Calculated properties

Compound & Space group & Theory & Fe–Ru nearest-neighbor distance [Å] & Nb–Ru nearest-neighbor distance [Å] \\
\hline
NbFeRu2 & P4/mmm & DFT (r2SCAN) & 2.64 & 2.69 \\